Simulation summary

With r2SCAN, we obtain for CeIr3Si2 (Imma) a D_calc of 13.09 g/cm3 and a cohesive energy of the solid of 6.80 eV/atom. With HSE06, we obtain for monoclinic Li3TaS4 (P2/c, no. 13) a magnetization M of 0.0 Bohr magnetons per atom. Calculations on rhombohedral KNa(NO3)2 (R-3, no. 148) with r2SCAN+rVV10 yield a shear modulus μ of 9 GPa and a Young's modulus (Y) of 24 GPa. Calculations on monoclinic Ni4FeO5 (C2/m, no. 12) with r2SCAN+U yield a D_calc of 6.57 g/cm3 and an energy relative to competing phases of 30 meV atom⁻¹. With r2SCAN, we obtain for Gd8C8Br3 (Pmm2) (remark: the magnetic order is undecided) a magnetization M of 0.0 Bohr magnetons per atom. With an optimally tuned hybrid with spin-orbit coupling, we obtain for monoclinic LaCuS2 (P21/c, no. 14) a calculated energy gap of 2.3 eV. With r2SCAN+U, we obtain for Ba2CoMnO6 (C2/m) an E_f of -2.2 eV/atom. Calculations on triclinic SbI3Br2Cl6 (P-1, no. 2) with r2SCAN+D4 yield a mean atomic volume of 34 Å³/atom. With r2SCAN+rVV10, we obtain for trigonal AgBr2 (P-3m1, no. 164) an E_f of -0.3 eV/atom. Calculations on orthorhombic cesium nitrite (CsNO2) (Amm2, no. 38) with r2SCAN+rVV10 yield an E_f of -1.0 eV/atom. Measurements on CsNO2 (Pm-3m) find a formation enthalpy of -369.45 kJ/mol (298.15 K). Calculations on Li2Yb8O9 (R-3m) with r2SCAN yield a magnetization M of 0.0 Bohr magnetons per atom. With r2SCAN, we obtain for monoclinic lithium metagermanate (Li2GeO3) (C2/c, no. 15) a magnetization M of 0.0 Bohr magnetons per atom. Calculations on hexagonal BaAuIn (P63/mmc, no. 194) with r2SCAN yield an E_f of -0.7 eV/atom. With r2SCAN, we obtain for SrCa2N2 (C2/m) an E_f of -0.8 eV/atom. With r2SCAN, we obtain for tetragonal Sr3CaV4O12 (I4/mmm, no. 139) an E_f of -3.0 eV/atom. With r2SCAN, we obtain for orthorhombic AlRuO4 (Pnc2, no. 30) a current spin polarization along the optimal direction of 0.0 %, a largest altermagnetic band splitting of 0.00 eV, a mean altermagnetic spin-splitting energy ⟨ΔE⟩ of 0.000 eV and an energy by which the lowest altermagnetic ordering is favored over its best non-AM competitor of -20.0 meV per magnetic atom.